DFT results

[Boltzmann equation in the hybrid HSE06] zinc-blende GeSi: coherence fraction κ_C/κ_L at 300 K (HSE06, BTE) = 0.23 %, anisotropy factor κ_lat(max)/κ_lat(min) at T = 300 K from the BTE with the HSE06 hybrid functional = 1.00, LTC in the most thermally resistive direction at 300 K from the phonon Boltzmann equation at the HSE06 level = 136.17 W/m·K, mean relative phonon linewidth at 300 K (HSE06) = 0.1 %, average lattice thermal conductivity at 300 K from the Boltzmann transport equation (HSE06) = 136.17 W/m·K
[r2SCAN+rVV10] La₃As₂Se in Immm: volume = 29.0 Å³ per atom
[r2SCAN+rVV10] KNaTiO₃ in C2/c: G = 32 GPa, elastic modulus (E) = 83 GPa
[r2SCANh] Ca₂Nb₂O₇ in Cmcm: magnetization M = 0.00 μB per atom